SnMgO₂, nanosheet by GGA-PBE (remark: doubtful) → ionisation energy 3.78 eV
SnGeRhVS₆, nanosheet by r²SCAN (remark: doubtful) → ionisation energy 4.44 eV
Ge₂MoCrTe₆, nanosheet, +0.5% uniaxial strain in its plane, at right angles to a shortest lattice vector by GGA-PBE → ionisation energy 5.04 eV
MoTe2, sheet by PBE+SOC → ionisation energy 4.74 eV
CuAlTe₂ (copper aluminum ditelluride), nanosheet, +6% uniaxial strain in its plane, at right angles to a shortest lattice vector, other dimensions held by PW91 → ionisation energy 4.55 eV
BiVTe₃, nanosheet by r²SCAN+D3(BJ) (remark: doubtful) → ionisation energy 4.70 eV
TlGaTe₂ (thallium gallium telluride), nanosheet by r²SCAN (remark: doubtful) → ionisation energy 4.85 eV
InS (indium monosulfide), nanosheet, +1.5% uniaxial strain in its plane, at right angles to a shortest lattice vector, other dimensions held by GGA-PBEsol → ionisation energy 6.31 eV
MoSSe, nanosheet by HSE06@PBE (remark: doubtful) → ionisation energy 5.54 eV
Sb₂Te₂S, nanosheet by r²SCAN → ionisation energy 5.18 eV
Al₄TeSe₂S, nanosheet, +4% uniaxial strain in its plane, at right angles to a shortest lattice vector by PBEsol+D3 (remark: doubtful) → ionisation energy 5.26 eV
WMoSe₄, nanosheet, +2.25% uniaxial strain in its plane, at right angles to a shortest lattice vector, other dimensions held by WC → ionisation energy 5.31 eV